First-principles data

Q: What does GGA-PBEsol give for CaGd3Se4 in Cmmm (remark: not the ground state)?
A: The D_calc is 7.128 g/cm3, the average nearest-neighbor distance is 2.886 Å, the cell length a is 8.192 Å, the cell length b is 11.56 Å, the lattice parameter c is 4.073 Å and the ⟨d⟩ from the Gd site to its 6 NNs is 2.890 Å.

Task: estimate the r²SCAN result for intermetallic PdInSn4 in #123.
Answer: D_calc 7.314 g/cm3, average nearest-neighbor distance 2.874 Å, cell length a 4.694 Å, lattice parameter c 7.172 Å and ⟨d⟩ from the In site to its 8 NNs 3.085 Å

Q: What does r²SCAN give for Au3Ag4Co2In3 in P3m1?
A: The D_calc is 11.51 g/cm3, the average nearest-neighbor distance is 2.815 Å, the cell length a is 3.022 Å, the lattice parameter c is 27.07 Å and the ⟨d⟩ from the Co site to its 12 NNs is 2.869 Å.

Q: What does r²SCAN give for the platinum palladium antimonide PtPdSb4 in #123?
A: The D_calc is 9.127 g/cm3, the average nearest-neighbor distance is 2.850 Å, the cell length a is 4.662 Å, the lattice parameter c is 6.602 Å and the ⟨d⟩ from the Sb site to its 4 NNs is 2.856 Å.

Task: estimate the GGA-PBEsol result for intermetallic V3NbRu2 in #123.
Answer: D_calc 8.991 g/cm3, average nearest-neighbor distance 2.608 Å, cell length a 3.007 Å, lattice parameter c 9.148 Å and ⟨d⟩ from the Ru site to its 14 NNs 2.778 Å

Task: estimate the r²SCAN result for the mercury rhodium silicide HgRhSi2 in #129.
Answer: D_calc 9.083 g/cm3, average nearest-neighbor distance 2.525 Å, cell length a 3.677 Å, lattice parameter c 9.728 Å and ⟨d⟩ from the Hg site to its 13 NNs 3.038 Å

Q: What does GGA-PBEsol give for Co3CuNi4 in Cm?
A: The D_calc is 9.390 g/cm3, the average nearest-neighbor distance is 2.426 Å, the cell length a is 16.13 Å, the cell length b is 2.442 Å, the lattice parameter c is 4.288 Å and the lattice parameter β (conventional cell) is 95.55 °.

Task: estimate the r²SCAN result for the gallium aluminum phosphide Ga2AlP3 in #8.
Answer: D_calc 3.532 g/cm3, average nearest-neighbor distance 2.362 Å, cell length a 16.81 Å, cell length b 3.862 Å, lattice parameter c 7.723 Å and lattice parameter β (conventional cell) 103.3 °